First-principles data

tetragonal GeIrSi2Sr (I4mm) by r2SCAN meta-GGA -> ΔEf -0.6 eV per atom
tetragonal O12Pb4TiZr3 (I4mm) by r2SCAN shifted to the HSE06 gap -> RI at 589 nm (polarization ⊥ c) 2.43, nc(589 nm) 2.42
monoclinic AgO8S2Tl (C2/m) by r2SCAN meta-GGA -> average Tl Bader charge 1.85 e, average Ag Bader charge 0.83 e, average S Bader charge 4.05 e, average O Bader charge -1.35 e
tetragonal As2Fe4Hf (P4_2/mnm) by r2SCAN meta-GGA -> mean atoms-in-molecules (AIM) basin volume for Hf 14.2 Å3, mean atoms-in-molecules (AIM) basin volume for Fe 11.6 Å3, mean atoms-in-molecules (AIM) basin volume for As 18.3 Å3
RbAuHfTe3 (P21/m) by r2SCAN+rVV10 -> average Rb Bader charge 0.78 e, average Au Bader charge -0.35 e, average Hf Bader charge 1.86 e, average Te Bader charge -0.76 e
ZrCoGe (Pnma) by r2SCAN meta-GGA -> Zr-4d N(EF) per eV per Zr atom 0.76, Co-3d N(EF) per eV per Co atom 0.86, Ge-4s N(EF) per eV per Ge atom 0.012, Ge-4p N(EF) per eV per Ge atom 0.19
rhombohedral Am4CeN5 (R-3m) by r2SCAN meta-GGA -> mean atoms-in-molecules (AIM) basin volume for Ce 16.9 Å3, mean atoms-in-molecules (AIM) basin volume for Am 18.4 Å3, mean atoms-in-molecules (AIM) basin volume for N 13.6 Å3
monoclinic Se4TiTl4 (P2_1/c) by HSE06 hybrid DFT -> calculated Eg (direct) 2.66 eV, calculated Eg^SOC 2.36 eV, calculated spin-orbit-corrected direct band-gap energy 2.46 eV
SrMg3Cl8 (R-3m) by r2SCAN+rVV10 -> convex hull distance ΔE_hull 44 meV per atom, cohesive energy Ec 3.85 eV per atom, D_calc 2.36 g cm⁻³
orthorhombic BeTe2Zn (Pmn2_1) by r2SCAN+rVV10 -> 44 component of the elastic stiffness tensor in Voigt notation 42.2 GPa, 55 component of the elastic stiffness tensor in Voigt notation 41.6 GPa, 66 component of the elastic stiffness tensor in Voigt notation 22.1 GPa
orthorhombic Sn3Y2Zn3 (Pmmm) by r2SCAN meta-GGA -> 11 component of the elastic stiffness tensor in Voigt notation 111 GPa, 12 component of the elastic stiffness tensor in Voigt notation 48.3 GPa, 13 component of the elastic stiffness tensor in Voigt notation 52.9 GPa, 22 component of the elastic stiffness tensor in Voigt notation 103 GPa, 23 component of the elastic stiffness tensor in Voigt notation 39.6 GPa, 33 component of the elastic stiffness tensor in Voigt notation 109 GPa
rhombohedral RhRu2Sc4Sn (R-3m) by r2SCAN meta-GGA -> real part of the dielectric constant at a wavelength of 633 nm -1.0, Im(ε) at 633 nm 12
orthorhombic CsCuErSe3 (Cmcm) by r2SCAN+rVV10 -> ΔEf -1.4 eV per atom
tetragonal Ag6GaMg2 (P4_2/mnm) by r2SCAN meta-GGA -> minimum silver–gallium bond distance d_min 2.71 Å, minimum magnesium–silver bond distance d_min 2.81 Å
monoclinic Bi2CoHf2Rh (Pm) by r2SCAN meta-GGA -> electron eff. mass (5° off the (100) normal) 1.0 mₑ, conduction-band effective mass along b 1.6 mₑ, electron m* at 5° relative to the c axis 2.3 mₑ
trigonal Br2ClK3 (P-3m1) by r2SCAN+rVV10 -> electric field gradient (EFG) Vzz at bromine nuclei 0.84 ×10²¹ V/m², ηQ(Br) 0.00, magnitude of the Br quadrupole coupling constant 6.25 MHz, highest pure quadrupole resonance frequency of bromine 3.13 MHz, electric field gradient (EFG) Vzz at chlorine nuclei -0.66 ×10²¹ V/m², ηQ(Cl) 0.00
monoclinic Ba2GaGePd6 (C2/m) by r2SCAN meta-GGA -> average Ba Bader charge 1.33 e, average Pd Bader charge -0.52 e, average Ga Bader charge 0.33 e, average Ge Bader charge 0.14 e
monoclinic C8H7CuF3N4O4S (Cc) by r2SCAN+rVV10 -> VB1–VB2 splitting in the spin channel of the VBM 0.06 eV
monoclinic AuCa3Si3 (C2/m) by r2SCAN meta-GGA -> resistivity–mean free path product along the worst axis 142 ×10⁻¹⁶ Ω m²
triclinic C7H4FeN3O2S2 (P-1) by r2SCAN+rVV10 -> 11 component of the elastic stiffness tensor in Voigt notation 16.1 GPa, 12 component of the elastic stiffness tensor in Voigt notation 4.1 GPa, 13 component of the elastic stiffness tensor in Voigt notation 10.1 GPa, 22 component of the elastic stiffness tensor in Voigt notation 36.0 GPa, 23 component of the elastic stiffness tensor in Voigt notation 6.7 GPa, 33 component of the elastic stiffness tensor in Voigt notation 25.6 GPa
tetragonal Br2Cu3O4Sr2 (I4/mmm) by r2SCAN meta-GGA -> Pugh ratio (K/G) 2.06, longitudinal elastic wave velocity (vl) 4.61 km/s, shear wave velocity 2.50 km/s, average sound speed v_avg 2.79 km/s, Debye temperature 315 K, minimum lattice thermal conductivity κ_min 0.77 W m⁻¹ K⁻¹
Cs2Pa3ReO12 (R-3m) by r2SCAN shifted to the HSE06 gap -> photon energy at which the direct absorption coefficient reaches 1 μm⁻¹ 3.46 eV, calculated excess of the optical onset over the energy gap 0.16 eV, photon energy at which the direct absorption coefficient reaches 10 μm⁻¹ 4.02 eV, direct absorption coefficient at 589 nm 0.00 per μm, ideal PCE at 0.5 μm absorber thickness (direct transitions only) 1.3 %
tetragonal ordered Hf0.5Ti0.5Ag2 (P4/mmm) by r2SCAN meta-GGA -> average Hf Bader charge 1.51 e, average Ti Bader charge 1.34 e, average Ag Bader charge -0.71 e
monoclinic Br8Cd3Li2 (C2/m) by r2SCAN+rVV10 -> Cd 4d PDOS per atom integrated over occupied states 10, DOS-weighted average of E − E_VBM over occupied Cd 4d states -7.09 eV, Br 4p PDOS per atom integrated over occupied states 5.7, DOS-weighted average of E − E_VBM over occupied Br 4p states -1.44 eV